Computed values

DFT (PBEsol) run on PtNi4 in C2/m, spins alternating (010) planes finished: calculated density = 12.55 g cm⁻³, ⟨dNN⟩ = 2.449 angstrom